DFT results

Task: estimate the PBEsol on HSE06 geometries result for Cr on Ti's site in tetragonal SrTiO3 (space group I4/mcm) (charge +1, spin 1/2, about C1 symmetry) (remark: some of the distortion may be the host's own).
Answer: summed spin population Σρ(Cr) 0.90 electrons, summed spin population Σρ(O) 0.07 electrons, summed spin population Σρ(Sr) 0.01 electrons and summed spin population Σρ(Ti) 0.03 electrons

Task: estimate the ωB97X-D3(BJ) result for an intermediate of the gas-phase addition Mo((CH3)3CN)2(N(CH3)2)2 + BH3 → MoH(BH2NC(CH3)3)((CH3)3CN)(N(CH3)2)2 (singlet, with both the old and the new bonds).
Answer: length of the B–H bond that is cleaved in the reaction 1.25 Å, Mayer bond order for the boron–hydrogen bond that undergoes cleavage in the reaction 0.72, Mo–H distance (bond formed in the reaction) 2.13 Å, molybdenum-hydrogen bond order from Mayer analysis for the bond that the reaction forms 0.25, B–N distance (bond formed in the reaction) 1.56 Å and boron-nitrogen bond order from Mayer analysis for the bond that the reaction forms 0.70